First-principles data

YRu2RhB2 [Cmmm] | PET-OMat-S (machine-learned potential) | shear modulus (Hill average) 107.6 GPa | Young's modulus (Hill average) 275.8 GPa | Poisson's ratio (Hill average) 0.282 | longitudinal speed of sound in a polycrystal 6.385 km/s | transverse speed of sound in a polycrystal 3.520 km/s | elastic Debye temperature 493.6 K